Computed values

When Pb3TiO6 (space group R3) is calculated with HSE06, the E_form is -1.58 eV atom⁻¹.
We ran r2SCAN+rVV10 on rhombohedral AuRhS2 (space group R-3m) and found that its E_form is -0.48 eV atom⁻¹.
We ran r2SCAN on Mg3Al14O24 (space group Cm) and found that its E_form is -3.26 eV atom⁻¹.
We ran r2SCAN on hexagonal SiP2O7 (space group P63/m) and found that its E_form is -2.50 eV atom⁻¹.